crystal & symmetry & system & measured & method & remark & total magnetic moment per atom [μB per atom] \\
\hline
GaGeMn & #129 & - & saturation moment per atom 0.553 μB (Cu2Sb type) & r2SCAN+SOC & - & 1.03 \\
Al$_{3}$Mn$_{2}$Ru & #123 & - & - & optB88-vdW & - & 0.75 \\
Fe$_{2}$PdPt & #123 & - & - & HLE17 & - & 1.71 \\
MnNaSb & #129 & [100] axis strained uniaxially by -1.5% & - & PBEsol+SOC & - & 0.00 \\
Co$_{4}$MgZr & #216 & - & - & PBEsol+SOC & - & 0.60 \\
ordered Ba$_{0.5}$Ca$_{0.5}$VNiSb$_{2}$ & #21 & - & - & mBEEF & - & 0.35 \\
MoNbSeTe$_{3}$ & #156 & - & - & sX-LDA & - & 0.16 \\
LaMnSi & P4/nmm & - & saturation moment per atom 0.08 μB (PbFCl type) & vdW-DF-cx & - & 0.63 \\
CoCuPd$_{8}$ & #65 & - & - & r2SCAN+rVV10 & - & 0.42 \\
FePt$_{2}$Ti & #69 & - & - & BEEF-vdW & - & 0.61 \\
CoPrSi & #129 & - & - & DFT-r2SCAN & 4f moments left out & 0.13 \\
Co$_{5}$Nb & #65 & - & - & DFT-r2SCAN & - & 1.08 \\
VGaFe2 & P4/mmm & on the lattice of VGaRu2 & - & DFT-r2SCAN & doubtful & 0.78 \\
manganese telluride & #36 & - & - & vdW-DF-C09 & - & 0.00 \\
AlNi$_{2}$Pd & #123 & [001] axis strained uniaxially by -0.5% & - & DFT-r2SCAN & - & 0.21 \\
L12 Fe$_{3}$Ga & - & - & - & MS-B86bl & - & 1.78 \\
Co$_{3}$Pd & #71 & - & - & DFT-r2SCAN & - & 1.53 \\
AgMn2InTe4 & I-42m & -1.5% biaxial strain in the (001) plane & - & mBJ & - & 0.00 \\
Cu$_{3}$DyGa$_{2}$ & #191 & - & - & DFT-HSE06 & - & 0.77 \\
SSeV & #156 & at the lattice parameters of HfSSe & - & rVV10 & - & 0.36 \\
Al$_{3}$GdSn & #107 & - & - & LDA+U & - & 1.46 \\
CrF$_{6}$GeIn & #143 & - & - & TASK & - & 0.33 \\
EuLaPo$_{2}$ & #123 & - & - & PBEsol+SOC & - & 1.74 \\
Cu$_{7}$Ti & #225 & - & - & r2SCAN+rVV10 & - & 0.11 \\
Co$_{2}$NiPt & #139 & under biaxial strain of -3% in the (100) plane & - & DFT-PBEsol & - & 1.13 \\
GeMn$_{4}$Pd$_{4}$ & #139 & - & - & DFT-PBEsol & not the ground state & 1.73 \\
CoGaNi$_{2}$ & #123 & [001] axis strained uniaxially by -3% & - & HSEsol & - & 0.55 \\
FeGe2 & I4/mcm & -2.4% uniaxial strain along [001], other dimensions held & - & PBEsol+SOC & - & 0.40 \\
NdFe2Si2 (neodymium iron silicide) & I4/mmm & - & - & TM & - & 0.56 \\
CoCu$_{2}$Ni$_{3}$ & #10 & - & - & DFT-PBEsol & - & 0.50 \\
F$_{6}$GaV & #148 & under biaxial strain of +0.75% in the (0001) plane & - & TM & - & 0.25 \\
BaNiZnCl6 & P312 & - & - & DFT (LDA) & - & 0.22 \\